Calculated properties

According to DFT-PBEsol, Hf0.5Zr0.5O2 (polar orthorhombic Pca2₁) doped with Lu on 6.25% of the cation sublattice and charge-balanced by vacancies on 1.56% of O sites (one Hf15Zr15Lu2O63 quasi-random supercell as a single-domain (001) film, equibiaxial strain of 0%, Voigt axes set with 1 on the long axis and 3 on the polarization vector counted from the fluorite structure) (remark: not checked against measurements) has an elastic constant C44 of 81 GPa, an elastic constant C55 of 79 GPa and an elastic constant C66 of 114 GPa. At the rev-vdW-DF2//r2SCAN+rVV10 level, the reaction O-H* + Hf(MeCp)2Me(OMe) → O-Hf(MeCp)2(OMe)* + CH4 (Hf(MeCp)2Me(OMe) = methoxo(methyl)bis(methylcyclopentadienyl)hafnium) on hydroxylated m-ZrO2(-111) surface (4.5 bridging OH/nm²) (1.33 nm² of surface per supercell) (remark: r2SCAN+rVV10 missed its lab check on barriers; other bonds change too) shows a transition-state energy relative to the separated reactants of -0.62 eV. According to HSE06 ΔSCF on r2SCAN+rVV10 geometries, a surface O atom (bonded to H and Si, and to Ga of the adsorbate; donating an H bond to O; 0.1 Å below the adsorbate-free surface's top heavy atom) beside intact adsorbed GaCl3 on α-cristobalite SiO2(101) with 4.9 single silanols per nm² (coverage 0.61 per nm²) (remark: its lab check passed, but had no case like this) has a BE(O 1s) relative to E_vac of the surface prior to adsorption (single-line experimental calibration) of 539.66 eV and an O 1s binding energy shift relative to the substrate peak of 1.71 eV. At the DFT (r2SCAN) level, nitrogen substituting for oxygen in amorphous InGaZnO4 (charge -1, as a nitride ion, with N bonded to Ga at 1.85 Å, Zn at 2.00 Å, Zn at 2.06 Å, In at 2.12 Å) (remark: a learned potential made the glass) shows a maximum harmonic wavenumber ν̃_max of the defect atoms, host held fixed of 696 cm-1 and a net charge on that N (Bader partitioning) of -1.56 e. According to r2SCAN+rVV10, monoclinic (P21/c) ZrO2 where Al occupies 12.5% of the cation sites and F occupies 6.25% of the anion sites (fully relaxed, single Zr28Al4O60F4 SQS) has a crystallographic density of 5.549 g/cm³ and an effective frequency of the polar phonons of 346 cm-1. At the r2SCAN+rVV10 level, the reaction Zr(acac)3* + Hacac(g) → Zr(acac)4* + H* (on O) at a top Zr atom (originally bonded to 6 O) on clean m-ZrO2(-111) (periodic surface cell, 1.33 nm² in area) (remark: not checked against measurements; a state may be metastable; crowded by its periodic images) shows a reaction energy of the ligand's uptake of -1.10 eV. According to rev-vdW-DF2//r2SCAN+rVV10, the reaction NH3(g) → N(surface) + 3/2 H2(g) on bare Mo(110) following nitrogen adsorption, 14.3 × 10¹⁴ cm⁻² N added (periodic surface cell, 0.84 nm² in area) (remark: r2SCAN+rVV10 missed its lab check; a rebuilt layer, which a real surface needn't reach) has a mean energy change of the reaction on going from zero to this coverage of -0.53 eV. According to optB88-vdW//rev-vdW-DF2, the splitting of adsorbed MoO2Cl2 into adsorbed MoOCl2 and one oxygen adatom on the silicon-terminated (10-11) plane of hexagonal MoSi2 (remark: this method puts whole depositions too far uphill) has an energy of reaction with all species adsorbed separately of -0.51 eV. According to DD-r2SCAN, a silicon-site vacancy (V(Si)) in beta-Si3N4 (lowest-energy configuration for each charge state) (remark: not checked against measurements) has a relaxation volume of the defect with charge 0 of -1.5 Å^3. According to r2SCAN+rVV10, wurtzite AlN with Ca on 8.33% of the cation sites and Ti on 8.33% of the cation sites (stress-free, one quasi-random Al40Ca4Ti4N48 cell) (remark: this method missed its lab check) has a kt2 (electromechanical coupling) of 8.6 %. According to ωB97M-V/SMD//B3LYP-D4 with 12 explicit outer waters, [Al(C10H12N2O8)(OH)]²⁻(aq) (octahedral, singlet, ligand bound by 2 amine N and 3 carboxyl O; ligand, in any protonation state: ethylenediaminetetraacetate) has a net intrinsic atomic orbital charge of the outer-sphere water molecules of -0.65 e. At the rev-vdW-DF2 level, the elementary step CHCHCHCHC* + O* → CCHCHCHC* + OH* on Co(0001) (remark: this method missed its lab check; the program warned about an electronic state) shows an activation energy relative to the separately adsorbed reactants of 1.06 eV. At the DFT (r2SCAN) level, nitrogen on the carbon site (N(C)) in B1 TiC (remark: not checked against measurements) shows an isotropic elastic dipole (positive for lattice expansion) of -2.4 eV. At the RPBE//rev-vdW-DF2 level, the reaction Co(CH3NC(CH2)NCH3)(Me-amd)* → Co(Me-amd)* + CH3NC(CH2)NCH3* on Si-terminated CoSi2(111) (Me-amd: N,N'-dimethylacetamidinate) (remark: this method puts whole depositions too far uphill) shows an energy of reaction with all species adsorbed separately of -0.92 eV. At the scalar-relativistic r2SCAN level, a free pair of neutral krypton and antimony atoms (in the lowest electronic state located) shows an energy of the HOMO with the atoms 0.7 Å apart of -2.91 eV, an energy of the HOMO with the atoms 0.8 Å apart of -2.94 eV, an energy of the HOMO with the atoms 0.9 Å apart of -3.00 eV, an energy of the HOMO with the atoms 1 Å apart of -3.10 eV, an energy of the HOMO with the atoms 1.1 Å apart of -3.18 eV and an energy of the HOMO with the atoms 1.2 Å apart of -3.23 eV. At the optB88-vdW//rev-vdW-DF2 level, CH3NCH on N-terminated ε-TaN(10-11) (remark: the same calculation in rev-vdW-DF2 missed its lab check) shows a formation energy referenced to gas-phase CH4, NH3 and H2 of 0.01 eV. According to HSE06-D3(BJ)//r2SCAN+rVV10, an inhibitor layer of butylphosphonic acid (bound by BuPO3H2 + H* → PC4H10O3* + H2) on H-passivated Si(100)-2×1 with each dimer atom bonded to one H (1.18 nm² of surface per supercell) (remark: r2SCAN+rVV10 missed its lab check on layers' densities and losses; this layer may not form) has a ΔE per molecule added, θ = 5.1 → 5.9 nm⁻² of 1.25 eV. According to HSE06 (partly with r2SCAN force constants) + T-matrix and Boltzmann transport, Ir on C's site in 4H-SiC [P63mc] (4H polytype, quasi-cubic (k) C site, charge +1, no free-carrier scattering, 1e20 defects/cm³, averaged over directions) (remark: the same calculation in r2SCAN missed its lab check on dopants that give free carriers; the defect's scattering is probably a little low; from a small supercell, whose images affect the defect strongly) has a loss of lattice thermal conductivity (LTC) at 300 K of 71 % and an extra thermal resistivity at T = 300 K of 5.1 m K/kW. According to r2SCAN+rVV10, the etch reaction AgCl(s) + SMe2(g) → AgCl(SMe2)(g) of bulk solid AgCl [Fm-3m] has an overall reaction energy, normalised to the number of atoms removed of 0.95 eV. At the RPBE//rev-vdW-DF2 level, NH3(ad) → NH2(ad) + H(ad) on EtCp/Ru(0001) (EtCp precoverage 1.3 × 10¹⁴ cm⁻²) (slab area 1.59 × 10⁻¹⁴ cm² per cell) (remark: not checked against measurements) shows an energy of reaction with all species adsorbed separately of -0.06 eV. According to rev-vdW-DF2, the reaction SiCl2I* → SiClI* + Cl* on Si-terminated ZrSi2(021) (axes c < a < b) (remark: the barrier may be too low, as DFT didn't follow the whole path) has a Cl–Si distance in the transition state, breaking bond of 2.70 angstrom, a magnitude of the imaginary frequency at the transition state in the rigid-slab approximation of 45 cm-1, a Bader charge on the adsorbate in the transition state (net) of -0.78 e and a ΔE_ZPE‡ for the forward reaction of -0.03 eV. At the r2SCAN with HSE06 band edges level, iron on the aluminum site (Fe(Al)) in Al3YN4 [Cm, #8] (ordered alloy, 2a site coordinated by 4 N at an average distance of 1.96 Å, under the growth conditions most favorable for this defect, Δμ_Fe = 0 eV and Δμ_Al = -2.23 eV relative to the elemental phases) (remark: the host itself is unstable; the chemical potentials are unsure; not checked against measurements) shows a formation energy in the +3 charge state with the Fermi level at the valence band maximum of -0.67 eV, a formation energy in the +2 charge state with the Fermi level at the valence band maximum of -0.61 eV, a formation energy in the +1 charge state with the Fermi level at the valence band maximum of -0.08 eV, a formation energy in the 0 charge state with the Fermi level at the valence band maximum of 0.70 eV, a formation energy in the -1 charge state with the Fermi level at the valence band maximum of 3.36 eV and a formation energy in the -2 charge state with the Fermi level at the valence band maximum of 7.07 eV. According to B2GP-PLYP-D3(BJ)//ωB97X-D3(BJ), gaseous ZrF4(NMe3) (name: tetrafluoro(trimethylamine)zirconium) (remark: not checked against measurements) has a vertical ionization energy of 10.71 eV and an adiabatic ionization energy (cation is a weakly bound complex of fragments) of 8.70 eV. According to CCSD(T)//ωB97X-D3(BJ), the gas-phase dissociation AlMe2(NHMe) → AlMe2 + NHMe (remark: not checked against measurements) has a BDE(0 K) of 4.41 eV.